Sr_Hf-V_O in polar orthorhombic HfO2 in Pca21 (charge +1, spin 1/2, on the O site with 3 Hf at a mean 2.10 Å, about C1 symmetry, nucleus: Hf with 7 O at 2.09 to 2.24 Å, 3.79 Å from the atom with the most spin) was studied in PBEsol on HSE06 geometries (remark: this charge is never the stable one; the electron may be partly the host's own; the isotropic part lacks core polarization), where its A_iso(¹⁷⁷Hf) equals -10.7 MHz and its ¹⁷⁷Hf anisotropic hyperfine parameter b (A∥ = a + 2b) equals 1.15 MHz.